{"compound": "amorphous Al2O3 with 7.2 OH per nm²", "system": "surface Al atom (bonded to 5 O, and to N of the adsorbate; 1.8 Å below the adsorbate-free surface's top heavy atom) beside intact adsorbed HNEt2, coverage 0.90 per nm²", "method": "r2SCAN ΔSCF on r2SCAN+rVV10 geometries", "remark": "one small patch, and a learned potential made the glass; the surface is metastable, as it has a lower form", "EB(Al 2p3/2) − EB(substrate Al 2p3/2) [eV]": 0.59, "initial-state component of the Al 2p3/2 binding energy shift with respect to the substrate line [eV]": 0.55, "final-state contribution to the Al 2p3/2 core-level shift relative to the substrate peak [eV]": 0.04}